## orthorhombic nickel monosilicide [Pmmn], in the setting with a < b
PBEsol + Boltzmann transport results
remark: the same calculation in r2SCAN missed its lab check
phonon-limited resistivity at 373 K (along a): 14.8 μΩ cm
phonon-limited resistivity at 373 K (along b): 14.3 μΩ cm
phonon-limited resistivity at 373 K (along c): 9.00 μΩ cm
phonon-limited resistivity at 373 K (averaged over directions): 12.1 μΩ cm